First-principles data

Within r²SCAN, a self-trapped hole in pyrochlore La2Hf2O7 (Fd-3m) is found to have a self-trapping energy E_ST of 0.57 eV, a level energy relative to the VBM (E − E_VBM) of 1.75 eV, a strain energy of the distorted lattice of 1.18 eV and a migration barrier of 0.06 eV.
A Zn-on-Ag antisite defect (Zn_Ag) in AlZn2AgTe4 (I-42m) (Δμ at the growth limit of lowest defect ΔH_f) was studied in r2SCAN+rVV10 with HSE06 band edges (remark: further charges may be stable), where its formation energy in the +1 charge state with the Fermi level at the valence band maximum equals -0.52 eV and its formation energy in the -1 charge state with the Fermi level at the valence band maximum equals 3.50 eV.
O migration by the vacancy mechanism in GeO2 (rutile, charge +2) was studied in HSE (remark: not checked against measurements), where its E_m (shortest jump, 2.42 Å) equals 0.60 eV.
The (001) surface of Nb2CoSi2 (Immm) (ending in Nb over CoSi2) was studied in r²SCAN, where its electron work function equals 2.88 eV.
Within r2SCAN with HSE06 band edges, interstitial Ru (Ru_i) in zirconia (P42/nmc) (remark: further charges may be stable) is found to have a full width at half maximum of the emission band at 300 K for electron capture at charge +3 of 0.63 eV.
A substitutional Mg impurity at the Na site (Mg_Na) in DyNa3Cl6 (P21/c) was studied in HSE (remark: further charges may be stable; 4f levels left out), where its ε(1-/1+) − E_v equals 6.07 eV and its E_c − ε(1-/1+) equals 0.69 eV.
Tl2K2Se2S (C2/m) was studied in r2SCAN+rVV10, where its E_f equals -0.79 eV atom⁻¹.
A native O interstitial (O_i) in pyrochlore thulium titanate was studied in HSE (remark: further charges may be stable; 4f levels left out), where its ε(2-/0) − E_v equals 1.32 eV and its E_c − ε(2-/0) equals 3.09 eV.